Compound; Symmetry; System; Theory; Remark; Onset temperature of the fully disordered phase (ML-potential cluster expansion) [K]
A15 Nb3Pt; Pm-3n; pair: Nb Pt; PET-MAD, in a cluster expansion on structures that the potential relaxed and DFT didn't; or higher; 4000
YMgAl; P-62m; pair: Al Mg; PET-MAD, in a cluster expansion on structures that the potential relaxed and DFT didn't; or higher; 4000
Ba2BiSb2; Immm; pair: Bi Sb; PET-MAD, in a cluster expansion on structures that the potential relaxed and DFT didn't; or higher; 4000
Hf3Zr3PdBi2; P-62m; pair: Hf Zr; PET-MAD, in a cluster expansion on structures that the potential relaxed and DFT didn't; or higher; 4000
LiSrSnGe; Cmcm; pair: Ge Sn; PET-MAD, in a cluster expansion on structures that the potential relaxed and DFT didn't; or higher; 4000
NaSc3Bi2Te2; R-3m; pair: Bi Te; PET-MAD, in a cluster expansion on structures that the potential relaxed and DFT didn't; or higher; 4000